Simulation summary

SbSF (Pnma) was studied in rev-vdW-DF2, where its mean atomic volume equals 22.0 Å^3/atom. K₂ZnSiSe₄ (I4̄, No. 82) was studied in hybrid DFT (HSE06), where its computed minimum direct band gap equals 3.30 eV. BaCa₃Te₄ (P6₃/mmc, No. 194) was studied in r2SCAN+rVV10, where its net spin moment equals 0.00 μB per atom. When NaNO3 (calcite type, R-3c) is measured, the size of the birefringence is 0.25 (single crystal, optically negative). When NaNO3 (nitratine, R-3c) is measured, the refractive index is 1.5 (at 589 nm, mean refractive index). Within r2SCAN, of the electrons alone, NaNO₃ (sodium nitrate) (Ama2, No. 40) is found to have a RI of 1.484 and a birefringence of 0.219. Within r2SCAN with the coupling to phonons, RaNbO₃ (Pm3̄m, No. 221) is found to have an electronic heat capacity coefficient γel (r2SCAN functional) of 3.68 mJ/(mol K²). Within r2SCAN+rVV10, KYZnTe3 (Cmcm) is found to have a computed minimum direct band gap of 1.72 eV. ZrPd₃ (Pm3̄m, No. 221) was studied in DFT (r2SCAN), where its computed VBM–CBM gap equals 0.00 eV. Within r2SCAN+U, Li₇Cr₂O₆F₃ (C2/m, No. 12) is found to have a computed VBM–CBM gap of 0.95 eV.